{"formula": "α-cristobalite SiO2(101) with 4.9 single silanols per nm²", "case": "etch step (*O)2SiF2 + HF(g) + NH3(g) → (*O)SiF3 + *OH + NH3(g) (HF breaking the Si-O back bond, with NH3 as the proton's relay; once the site has reacted with 1 HF), 1.63 nm² cell", "xc": "HSE06-D3(BJ)//r2SCAN+rVV10", "remark": "not checked against measurements", "energy of reaction between the separated reactants and the separated products [eV]": -0.28, "energy of reaction at the most favorable site found, from isolated reactants to desorbed products [eV]": -0.39, "reaction energy from the separated reactants to the adsorbed products, before desorption [eV]": -1.03, "energy to desorb the gaseous product [eV]": 0.75}
{"formula": "reaction Al(CH3CH(CH2)CH3)3Cl* → Al(CH3CH(CH2)CH3)2Cl* + CH3CH(CH2)CH3* on Al/Cu-terminated θ-CuAl2(101)", "xc": "r2SCAN+rVV10//rev-vdW-DF2", "remark": "this method puts whole depositions too far uphill", "reaction energy at infinite separation of the adsorbed species [eV]": -1.05}
{"formula": "dissociation of adsorbed CH2C(O)CHC(O)O into adsorbed CHC(O)CHC(O)O and H on Pt(111)", "xc": "RPBE//rev-vdW-DF2", "remark": "not checked against measurements", "reaction energy at infinite separation of the adsorbed species [eV]": 0.46}
{"formula": "*CoI2 → *CoI + *I on the Co/Si-terminated CoSi2(110) facet", "xc": "r2SCAN+rVV10//rev-vdW-DF2", "remark": "this method puts whole depositions too far uphill", "reaction energy at infinite separation of the adsorbed species [eV]": -1.34}
{"formula": "cyclo[CH(SiH3)CHCHCHCH]* → (Cp)* + SiH3* over ZrSi2(021) with Si termination, indexed with c < a < b", "xc": "RPBE//rev-vdW-DF2", "remark": "not checked against measurements", "reaction energy at infinite separation of the adsorbed species [eV]": -0.76}
{"formula": "elementary step CH3CH2OH(ad) → CH2CH2OH(ad) + H(ad) on acac-modified Mo(110) (ligand density 2.3 nm⁻²)", "case": "1.75 nm² cell, acac: acetylacetonate", "xc": "RPBE//rev-vdW-DF2", "remark": "not checked against measurements; the layer has a lower arrangement that the search missed", "reaction energy at infinite separation of the adsorbed species [eV]": 0.36}
{"formula": "hydrogenated amorphous silicon carbide (SiC:H) with 42% H (modelled as Si40C44H60)", "case": "reaction Si-C + H2S → Si-SH + H-C of one molecule with one Si-C bond, at one 1.9 Å bond picked for a low transition state, with the attacked Si bonded to 4 C, and the leaving C to 4 Si at angles of 84°, 104° and 136° to the bond", "xc": "r2SCAN+rVV10", "remark": "this method missed its lab check on reaction energies; the glass is a bond-switching model", "energy change on reaction, starting from the free gas and the gas-free glass (negative when favoured) [eV]": 0.63}
{"formula": "C54-TiSi2(111) surface step SiH3Cl(a) → SiH3(a) + Cl(a) (Si-terminated, 3.7 N(CH3)2/nm² preadsorbed)", "case": "1.36 nm² of surface per periodic cell", "xc": "optB88-vdW//rev-vdW-DF2", "remark": "not checked against measurements; an adsorbed state may be short-lived; it may split as it lands", "reaction energy at infinite separation of the adsorbed species [eV]": -0.15}